Computed values

HSE12s+SOC gives SnBa₃S₄ (Pmm2) (at a pressure of 2 GPa) a volume per atom of 29.7 Å³ per atom.
DFT-r2SCAN gives PdTi₅ (Cmmm) a volume per atom of 16.5 Å³ per atom.